TiSi2O6 (amorphous), one CO2 molecule, at one cell's lowest site, centred 2.98 Å from the nearest atom of the undisturbed glass, closest contact O to Ti 2.88 Å; r2SCAN on r2SCAN+rVV10 geometries (remark: not checked against measurements; a learned potential made the glass; for the intact gas, which may also react with the glass); incorporation energy relative to the isolated gas species (negative if bound): -0.23 eV
hydroxylated hexagonal La2O3(0001), with 10.0 OH per nm², band of the bend of OH bonded to three La (mixed with the antisymmetric La-O stretch of OH bonded to three La; the 5th highest in wavenumber of 6 such; 6 modes per cell), 1.2 nm² cell; rev-vdW-DF2 (remark: such values missed their lab check in r2SCAN+rVV10; one of several forms of this termination); intensity-weighted band centre (harmonic): 511 cm-1
Ca-doped zinc-blende Zn0.67Mg0.33O (16.7% of cations replaced), stress-free, one quasi-random Zn24Mg16Ca8O48 cell; r2SCAN+rVV10; average Bader charge of Zn: 1.25 e; average Bader charge of Mg: 1.73 e; average Bader charge of Ca: 1.52 e; average Bader charge of O: -1.46 e
monoclinic ZrO2 (space group P21/c), Pt on Zr's site, charge -1, spin 1/2, about C1 symmetry, nucleus: Zr with 7 O at 1.99 to 2.32 Å, 3.97 Å from the atom with the most spin; r2SCAN on HSE06 geometries (remark: hardly checked against measurements for such a metal; this charge is never the stable one; the isotropic part is numerically unsure by about 3 MHz; the isotropic part lacks core polarization; in a test radical the isotropic part was over 25% off the all-electron value); isotropic component of the ⁹¹Zr hyperfine tensor: -3.20 MHz
Ge(100)-(2×1), with one Cl on each dimer atom, after adsorbing 0.8 O per nm², removal of one surface atom as GeO(g), 1.28 nm² cell; HSE06//r2SCAN+rVV10 (remark: not checked against measurements; a rebuilt layer, which a real surface needn't reach; an upper bound); energy of removal at the most favourable site found, using surface ligands where any are needed: 3.61 eV
single Pd adatom on bare Ti-terminated TiN(111); rev-vdW-DF2 (remark: the program warned about an electronic state); nearest-neighbour distance to Ti at the preferred adsorption site: 2.55 Å; adatom height at the lowest-energy site, relative to the outermost atom of the clean surface: 1.92 Å; q_Bader at the most stable adsorption site: -0.97 e; abs(ms) of the adatom from Hirshfeld partitioning, lowest-energy adsorption site: 0.07 μ_B
clean (0001) surface of ruthenium, band of the rock of CH3 bonded to N (mixed with the antisymmetric N-C stretch of CH3 bonded to N; the 2nd highest in wavenumber of 3 such; 6 modes per cell) at the reacting site after the step Ti(NMe2)4 → Ti(NMe2)3* + NMe2*, 1.0 nm² cell; PBEsol (remark: such values missed their lab check in r2SCAN+rVV10; the product may have lower forms); intensity-weighted band centre (harmonic): 1098 cm-1
aqueous Sn(OH)2F-OSn(OH)3 + H2O2 reaction (Sn–O cleaved, etchant O–O bond preserved, SnO2 cluster model), 3 further explicit waters, etchant at 1 mol/L, a path on which the metal first binds the new group; B3LYP-D4/C-PCM (remark: this method missed its lab check; the metal has fewer neighbors than in many solids, so may react far more easily than its film; the metal may hold too few waters; ωB97M-V's barriers on metals are below measured ones; forms with a further bridge, which can be much lower, were left out); G(top) − G(bottom) at 25 °C for the two points that set the ωB97M-V barrier: 44.1 kJ/mol